Calculated properties

| formula | space group | system | method | result |
|---|---|---|---|---|
| barium gallium nitride (BaGaN) | C2/m, No. 12 | (20-1) surface plane, outermost layer Ba, subsurface Ga | r²SCAN | out-of-plane displacement of outer barium atoms (positive away from the slab centre) -0.08 Å |
| NiAs-type MgTe | P6_3/mmc, No. 194 | (11-24) surface plane, outermost layer MgTe, subsurface MgTe | r²SCAN+rVV10 | out-of-plane displacement of outer magnesium atoms (positive away from the slab centre) -0.31 Å; out-of-plane displacement of outer tellurium atoms (positive away from the slab centre) 0.13 Å |
| YPtGa | Pnma | (100) surface, ending in Y over Ga | r²SCAN | out-of-plane displacement of outer yttrium atoms (positive away from the slab centre) -0.29 Å |
| chalcopyrite ZnSiSb2 | - | (101) surface plane, outermost layer a half layer of Sb, subsurface Zn, Sb and Si | r²SCAN+rVV10 | out-of-plane displacement of outer antimony atoms (positive away from the slab centre) -0.17 Å |
| Ni-Cu compound NiCu | P6_3/mmc, No. 194 | (10-10) surface plane, outermost layer Ni, subsurface 2 Cu | r²SCAN | out-of-plane displacement of outer nickel atoms (positive away from the slab centre) -0.20 Å |
| C5H5CoN5O3 | P-1, No. 2 | (001) surface plane, outermost layer H, subsurface HO | r²SCAN+rVV10 | out-of-plane displacement of outer hydrogen atoms (positive away from the slab centre) -0.17 Å |
| Tl2AlF5 | Cmcm | (010) surface, ending in half a plane of Tl over F | r²SCAN | out-of-plane displacement of outer thallium atoms (positive away from the slab centre) -0.29 Å |
| Y-Pd-Ga compound YPd5Ga2 | I4/mmm, No. 139 | (114) surface plane, outermost layer 2 Pd, subsurface YPdGa2 | r²SCAN | out-of-plane displacement of outer palladium atoms (positive away from the slab centre) -0.12 Å |
| Cs-Na-Pb compound Cs3NaPb4 | Cmcm, No. 63 | (110) surface plane, outermost layer 2 Cs, subsurface Pb | r²SCAN | out-of-plane displacement of outer cesium atoms (positive away from the slab centre) -0.07 Å |
| calcium indium nitride (Ca2InN) | Cmcm, No. 63 | (021) surface plane, outermost layer a half layer of Ca, subsurface N | r²SCAN | out-of-plane displacement of outer calcium atoms (positive away from the slab centre) -0.08 Å |
| cubic K2MnF6 | - | (110) surface plane, outermost layer 2 F, subsurface K2MnF2 | r²SCAN+U | out-of-plane displacement of outer fluorine atoms (positive away from the slab centre) -0.12 Å |
| W-Mo compound W4Mo5 | I4/mmm, No. 139 | (100) surface plane, outermost layer a half layer of Mo, subsurface W2Mo | r²SCAN | out-of-plane displacement of outer molybdenum atoms (positive away from the slab centre) -0.25 Å |
| calcium scandium gallium telluride (Ca2ScGaTe5) | Cmc2_1, No. 36 | (010) surface plane, outermost layer ScTe, subsurface Te | r²SCAN+rVV10 | out-of-plane displacement of outer scandium atoms (positive away from the slab centre) -0.20 Å; out-of-plane displacement of outer tellurium atoms (positive away from the slab centre) 0.13 Å |
| YSi | Pnma | (001) surface, ending in YSi over YSi | r²SCAN | out-of-plane displacement of outer silicon atoms (positive away from the slab centre) -0.15 Å; out-of-plane displacement of outer yttrium atoms (positive away from the slab centre) -0.09 Å |
| chromium carbide (Cr3C2) | Cmcm, No. 63 | (001) surface plane, outermost layer a half layer of CrC, subsurface Cr | r²SCAN | out-of-plane displacement of outer chromium atoms (positive away from the slab centre) -0.05 Å; out-of-plane displacement of outer carbon atoms (positive away from the slab centre) -0.30 Å |
| magnesium fluoride (MgF2) | Pa-3, No. 205 | (100) surface plane, outermost layer F, subsurface Mg | r²SCAN | out-of-plane displacement of outer fluorine atoms (positive away from the slab centre) -0.04 Å |